baddeleyite-type HfO₂, S_O–Ta_Hf center / HSE06 (remark: a level of S_O–Ta_Hf may be missing) / binding energy Eb ((S_O–Ta_Hf) (q = +3) from S_O (q = +2) + Ta_Hf (q = +1), isolated defects minus complex) -0.43 eV / binding energy Eb ((S_O–Ta_Hf) (q = +1) from S_O (q = 0) + Ta_Hf (q = +1), isolated defects minus complex) 0.13 eV / binding energy Eb ((S_O–Ta_Hf) (q = 0) from S_O (q = 0) + Ta_Hf (q = 0), isolated defects minus complex) 0.38 eV / binding energy Eb ((S_O–Ta_Hf) (q = -1) from S_O (q = 0) + Ta_Hf (q = -1), isolated defects minus complex) 0.67 eV